Calculated properties

Q: What does r2SCAN+rVV10 give for TlInTeO<sub>6</sub> (space group Cmmm, No. 65)?
A: The calculated energy band gap is 0.00 eV.

Q: What does HSE06 hybrid DFT give for Y<sub>3</sub>SiN<sub>4</sub>H (space group I4/mcm, No. 140)?
A: The calculated energy band gap is 2.75 eV.